Calculations on nitrogen replacing silicon at the Frank partial dislocation bordering an inserted extra plane in cubic silicon (space group Fd-3m, No. 227) (Burgers vector 1/3⟨111⟩, line along ⟨110⟩, fault plane (111), core structure: 5/7 ring, with every atom fourfold, one defect per 15.4 Å of line) with r²SCAN (remark: not checked against measurements) yield a bulk defect level (+1/0) above Ev of 0.14 eV and a bulk defect level (0/-1) above Ev of 0.68 eV. With HSE06 on r2SCAN geometries, we obtain for C substituting for As at the Ga core of a 90° Shockley partial in cubic gallium arsenide (space group F-43m, No. 216) (Burgers vector 1/6⟨112⟩, line along ⟨110⟩, glide plane (111), core structure: glide set, with the double-period reconstruction, one defect per 16.0 Å of line) (remark: not checked against measurements; includes the potential of a charged line, which depends on the cell) a +1/-1 charge-state transition energy at the dislocation core, referenced to the bulk valence band edge of 0.88 eV. With r²SCAN, we obtain for V_C at the Si-core 30° Shockley partial dislocation on the basal plane in hexagonal silicon carbide (space group P6_3mc, No. 186) (4H polytype, Burgers vector 1/3⟨1-100⟩, line along ⟨11-20⟩, glide plane (0001), core structure: glide set, with its core atoms paired along the line, one defect per 12.3 Å of line) (remark: not checked against measurements) a +2/+1 charge-state transition energy at the dislocation core, referenced to the bulk valence band edge of 0.62 eV, a +1/0 charge-state transition energy at the dislocation core, referenced to the bulk valence band edge of 0.83 eV, a 0/-1 charge-state transition energy at the dislocation core, referenced to the bulk valence band edge of 2.26 eV, a bulk defect level (+2/+1) above Ev of 1.23 eV, a bulk defect level (+1/0) above Ev of 1.44 eV and a bulk defect level (0/-1) above Ev of 2.24 eV. With r²SCAN, we obtain for the N vacancy at the threading screw (c-type) dislocation in hexagonal gallium nitride (space group P6_3mc, No. 186) (b = [0001], u = [0001], lowest-energy core of those found, linear defect density 1/(10.4 Å)) (remark: not checked against measurements) a +1/0 charge-state transition energy at the dislocation core, referenced to the bulk valence band edge of 1.53 eV and a 0/-1 charge-state transition energy at the dislocation core, referenced to the bulk valence band edge of 1.70 eV. Calculations on Ga replacing Al at a screw-type threading dislocation with a c-type Burgers vector in hexagonal aluminum nitride (space group P6_3mc, No. 186) (b = [0001], u = [0001], lowest-energy core of those found, linear defect density 1/(10.0 Å)) with r²SCAN (remark: not checked against measurements) yield a 0/-2 charge-state transition energy at the dislocation core, referenced to the bulk valence band edge of 3.10 eV. With r²SCAN, we obtain for Mn substituting for Ga at the P core of a 30° Shockley partial in cubic gallium phosphide (space group F-43m, No. 216) (Burgers vector 1/6⟨112⟩, line along ⟨110⟩, glide plane (111), core structure: glide set, with its core atoms paired along the line, one defect per 15.4 Å of line) (remark: not checked against measurements; includes the potential of a charged line, which depends on the cell) a 0/-1 charge-state transition energy at the dislocation core, referenced to the bulk valence band edge of 0.42 eV. With r²SCAN, we obtain for substitutional N on the C site at the 30° Shockley partial dislocation in cubic carbon (space group Fd-3m, No. 227) (Burgers vector 1/6⟨112⟩, line along ⟨110⟩, glide plane (111), core structure: glide set, with its core atoms paired along the line, one defect per 10.1 Å of line) (remark: not checked against measurements) a +1/0 charge-state transition energy at the dislocation core, referenced to the bulk valence band edge of 0.61 eV, a 0/-1 charge-state transition energy at the dislocation core, referenced to the bulk valence band edge of 2.88 eV, a bulk defect level (+1/0) above Ev of 2.80 eV and a bulk defect level (0/-1) above Ev of 4.00 eV.